| formula | space group | system | theory | result |
|---|---|---|---|---|
| dimanganese nitride | P6_3/mmc | under 4 GPa pressure | r²SCAN | density of states within about 0.2 eV of the Fermi level 0.810 states/eV per atom |
| Y2MoAl3 | R-3m | in the unit cell of Sc2MoAl3 | AM05 | density of states within about 0.2 eV of the Fermi level 0.690 states/eV per atom |
| HfPtGe2 | P4/nmm | - | LDA (VWN) | density of states within about 0.2 eV of the Fermi level 0.524 states/eV per atom |
| Ti2CSi | Pmn2_1 | in the unit cell of Zr2CSi | MS1 | density of states within about 0.2 eV of the Fermi level 0.363 states/eV per atom |
| KSrMgIn | F-43m | - | LDA | density of states within about 0.2 eV of the Fermi level 0.952 states/eV per atom; mean Fermi velocity 4.349 10⁵ m/s |
| CGeSi8 | R3m | - | GGA-PBEsol | density of states within about 0.2 eV of the Fermi level 0.094 states/eV per atom; shear modulus (Hill average) 56.52 GPa; Young's modulus (Hill average) 141.8 GPa; elastic constant C11 162.8 GPa; elastic constant C12 60.69 GPa; elastic constant C13 50.44 GPa |
| TiCu2Pt | P4mm | - | MS2 | density of states within about 0.2 eV of the Fermi level 0.758 states/eV per atom; mean Fermi velocity 3.225 10⁵ m/s |
| Ti2Ni | I4/mmm | biaxial ε∥ = -1.2%, (001) plane | r²SCAN | density of states within about 0.2 eV of the Fermi level 0.732 states/eV per atom; mean Fermi velocity 3.609 10⁵ m/s; energy relative to the unstrained cell 2.435 meV/atom; mean in-plane stress, positive in tension -2.119 GPa |